Ni4Co3Fe3 [P3m1] | hybrid DFT (HSE06) | density of states N(E) averaged over approximately E_F ± 0.4 eV: 0.449 states/eV per atom | DOS spin polarization near E_F: -54.20 % | largest local spin magnetic moment μ_spin: 3.102 Bohr magnetons
Ga3PdSc4 [Pmm2], neutral scandium on the gallium site (site 2 of 3), 32 atoms per supercell | r2SCAN+SOC | density of states N(E) averaged over approximately E_F ± 0.4 eV: 0.756 states/eV per atom